Calculated properties

transition state of the gas-phase abstraction Ir(Me-amd)(CO)2 + NH2 → Ir(CH3NC(CH3)NCH2)(CO)2 + NH3, doublet path; Me-amd: N,N'-dimethylacetamidinate by ωB97X-D3(BJ) → C-H distance (breaking bond) 1.22 Å, C-H Mayer bond order (breaking bond) 0.69, N-H distance (forming bond) 1.60 Å, N-H Mayer bond order (forming bond) 0.22
pre-abstraction complex for Nb(CH₃O)₅ + CH₃ → Nb(CH₃O)₄(HCHO) + CH₄ (gas phase), multiplicity: doublet by ωB97X-D3(BJ) → C-H distance (bond that the reaction breaks) 1.10 Å, C-H Mayer bond order (bond that the reaction breaks) 0.96, C-H distance (bond that the reaction forms) 2.93 Å, C-H Mayer bond order (bond that the reaction forms) 0.00
the gas-phase abstraction Mo((CH3)3CN)2(N(CH3)2)2 + CH3 → Mo(CH3C(CH2)(CH3)N)((CH3)3CN)(N(CH3)2)2 + CH4 by ωB97X-D3(BJ) → C-H distance (new bond in the second product) 1.10 Å, C-H Mayer bond order (new bond in the second product) 1.00, Hirshfeld charge on the C in the second product -0.17 e
Ni(tmeda)Cl₂ + NH₂ → Ni(CH₃N(CH₂)CH₂CH₂N(CH₃)CH₃)Cl₂ + NH₃ in the gas phase, tmeda: tetramethylethylenediamine by ωB97X-D3(BJ) → C-H distance (reacting bond in the first reactant) 1.10 Å, C-H Mayer bond order (reacting bond in the first reactant) 0.94, Hirshfeld charge on the Ni in the first reactant 0.28 e, Hirshfeld charge on the C at the reaction site in the first reactant -0.06 e
product complex of the gas-phase abstraction Rh(EtCp)(chd) + F → Rh(cyclo[CH2CHCHCHCHCH])(EtCp) + HF, doublet; chd: 1,3-cyclohexadiene by ωB97X-D3(BJ) → C-H distance (bond that the reaction breaks) 2.30 Å, C-H Mayer bond order (bond that the reaction breaks) 0.04, F-H distance (bond that the reaction forms) 0.95 Å, F-H Mayer bond order (bond that the reaction forms) 0.88
intermediate of the gas-phase oxidative addition NbCp(CO)3 + CH4 → NbH(CH3)Cp(CO)3, S = 0, old bonds retained and new bonds formed, not on the reaction path by ωB97X-D3(BJ) → C-H distance (bond that the reaction breaks) 1.12 Å, C-H Mayer bond order (bond that the reaction breaks) 0.86, Nb-C distance (bond that the reaction forms) 2.76 Å, Nb-C Mayer bond order (bond that the reaction forms) 0.24, Nb-H distance (bond that the reaction forms) 2.23 Å, Nb-H Mayer bond order (bond that the reaction forms) 0.10
reactant complex of the gas-phase abstraction Ru(acac)2(CO)2 + OH → Ru(CH3C(O)CHC(CH2)O)(acac)(CO)2 + H2O, doublet; acac: acetylacetonate by ωB97X-D3(BJ) → C-H distance (bond that the reaction breaks) 1.10 Å, C-H Mayer bond order (bond that the reaction breaks) 0.95, O-H distance (bond that the reaction forms) 2.83 Å, O-H Mayer bond order (bond that the reaction forms) 0.00
gas-phase abstraction Ni(Me-amd)2 + H → Ni(CH3NC(CH3)NCH2)(Me-amd) + H2, Me-amd: N,N'-dimethylacetamidinate by ωB97X-D3(BJ) → C-H distance (reacting bond in the first reactant) 1.11 Å, C-H Mayer bond order (reacting bond in the first reactant) 0.95, Hirshfeld charge on the Ni in the first reactant 0.18 e, Hirshfeld charge on the C at the reaction site in the first reactant -0.07 e
the transition state of the gas-phase abstraction Rh(MeCp)(chd) + Br → Rh(cyclo[CH2CHCHCHCHCH])(MeCp) + HBr, doublet path; chd: 1,3-cyclohexadiene by ωB97X-D3(BJ) → C-H distance (breaking bond) 1.44 Å, C-H Mayer bond order (breaking bond) 0.39, Br-H distance (forming bond) 1.63 Å, Br-H Mayer bond order (forming bond) 0.60
abstraction Ru(CH2CHCHCH2)(PhEt)(g) + F(g) → Ru(cyclo[C(CHCH₃)CHCHCHCHCH])(CH₂CHCHCH₂)(g) + HF(g), PhEt: ethylbenzene by ωB97X-D3(BJ) → C-H distance (reacting bond in the first reactant) 1.10 Å, C-H Mayer bond order (reacting bond in the first reactant) 0.94, Hirshfeld charge on the Ru in the first reactant 0.32 e, Hirshfeld charge on the C at the reaction site in the first reactant -0.07 e
reactant complex of the gas-phase abstraction Rh(MeCp)(chd) + CH3 → Rh(cyclo[CH2CHCHCHCHCH])(MeCp) + CH4, doublet; chd: 1,3-cyclohexadiene by ωB97X-D3(BJ) → C-H distance (bond that the reaction breaks) 1.10 Å, C-H Mayer bond order (bond that the reaction breaks) 0.93, C-H distance (bond that the reaction forms) 2.80 Å, C-H Mayer bond order (bond that the reaction forms) 0.00
reactant complex of the gas-phase abstraction Ru(C2H5)Cp(CO)2 + Cl → Ru(CH3CH)Cp(CO)2 + HCl, multiplicity: doublet by ωB97X-D3(BJ) → C-H distance (bond that the reaction breaks) 1.10 Å, C-H Mayer bond order (bond that the reaction breaks) 0.93, Cl-H distance (bond that the reaction forms) 2.71 Å, Cl-H Mayer bond order (bond that the reaction forms) 0.00
gas-phase abstraction Ni(dmap)2 + CH₃ → Ni(CH₃N(CH₂)CH₂CH(CH₃)O)(dmap) + CH₄, dmap: 1-dimethylamino-2-propoxide by ωB97X-D3(BJ) → C-H distance (new bond in the second product) 1.10 Å, C-H Mayer bond order (new bond in the second product) 1.00, Hirshfeld charge on the C in the second product -0.17 e
transition state of the gas-phase abstraction Pt(CH3)2(cod) + NH2 → Pt(cyclo[CH2CH2CHCHCH2CHCHCH])(CH3)2 + NH3, doublet path; cod: 1,5-cyclooctadiene by ωB97X-D3(BJ) → C-H distance (breaking bond) 1.25 Å, C-H Mayer bond order (breaking bond) 0.59, N-H distance (forming bond) 1.36 Å, N-H Mayer bond order (forming bond) 0.46
reactant complex of the gas-phase abstraction Ir(cod)Cp + OH → Ir(cyclo[CH2CH2CHCHCH2CHCHCH])Cp + H2O, doublet; cod: 1,5-cyclooctadiene by ωB97X-D3(BJ) → C-H distance (bond that the reaction breaks) 1.10 Å, C-H Mayer bond order (bond that the reaction breaks) 0.93, O-H distance (bond that the reaction forms) 2.65 Å, O-H Mayer bond order (bond that the reaction forms) 0.00
pre-abstraction complex for Ti(CH₃)Cl₃ + NH₂ → Ti(CH₂)Cl₃ + NH₃ (gas phase), multiplicity: doublet by ωB97X-D3(BJ) → C-H distance (bond that the reaction breaks) 1.09 Å, C-H Mayer bond order (bond that the reaction breaks) 0.96, N-H distance (bond that the reaction forms) 2.33 Å, N-H Mayer bond order (bond that the reaction forms) 0.00
pre-reactive complex of the abstraction SiCl(CH₃)₃ + O → SiCl(CH₂)(CH₃)₂ + OH in the gas phase, total spin 1 by ωB97X-D3(BJ) → C-H distance (bond that the reaction breaks) 1.10 Å, C-H Mayer bond order (bond that the reaction breaks) 0.92, O-H distance (bond that the reaction forms) 2.91 Å, O-H Mayer bond order (bond that the reaction forms) 0.00
the gas-phase oxidative addition Rh(hfac)(CO) + CH4 → RhH(hfac)(CH3)(CO), hfac: hexafluoroacetylacetonate by ωB97X-D3(BJ) (remark: a species has a lower, rearranged form) → C-H distance (broken bond, in the product) 2.40 Å, C-H Mayer bond order (broken bond, in the product) 0.05, Rh-C distance (new bond in the product) 2.03 Å, Rh-C Mayer bond order (new bond in the product) 1.04, Rh-H distance (new bond in the product) 1.50 Å, Rh-H Mayer bond order (new bond in the product) 0.96